Simulation summary

Formula	Space group	Functional	Volume [Å³/atom]
trigonal SrSnIrO6	P-31c, no. 163	DFT-r2SCAN	14.5